First-principles data

Task: estimate the LAK on r2SCAN geometries result for an O atom (bonded to 1 In, 1 Ga and 2 Zn; 3.16 Å from the defect) at an O vacancy (charge 0; the missing O was bonded to 2 In, 1 Ga and 1 Zn; nearest metals Ga at 1.5 Å, Zn at 1.8 Å, In at 2.0 Å, In at 2.5 Å and Zn at 3.3 Å) in amorphous InGaZnO4 (cooled at 3 K/ps) (remark: such values missed their lab check; a learned potential made the glass).
Answer: nuclear quadrupole coupling constant C_Q of ¹⁷O 2.66 MHz

Task: estimate the LAK on r2SCAN geometries result for an O atom (bonded to 2 In and 1 Zn; to 3 In and 1 Zn without the defect; 2.63 Å from the defect) at an O vacancy holding one H (charge -1; as H on metal; the missing O was bonded to 2 In and 2 Zn; nearest metals In at 1.3 Å, In at 1.7 Å, In at 2.8 Å, Zn at 3.8 Å and Ga at 3.8 Å) in amorphous phase of In-Ga-Zn-O with 3:1:2 cation stoichiometry (remark: such values missed their lab check; a learned potential made the glass; metals trap two of the electrons, and in HSE06 such forms are almost never as stable as charge +1).
Answer: nuclear quadrupole coupling constant C_Q of ¹⁷O 4.93 MHz

Task: estimate the LAK on r2SCAN geometries result for an O atom (bonded to 5 In; to 4 In without the defect; 2.83 Å from the defect) at an O vacancy (charge +2; the missing O was bonded to 4 In; nearest metals In at 2.1 Å, In at 2.2 Å, In at 2.3 Å, In at 2.7 Å and In at 3.5 Å) in am-In<sub>2</sub>O<sub>3</sub> (remark: such values missed their lab check; a learned potential made the glass; the structure isn't a minimum in HSE06; includes a lasting rearrangement of the glass).
Answer: nuclear quadrupole coupling constant C_Q of ¹⁷O -1.49 MHz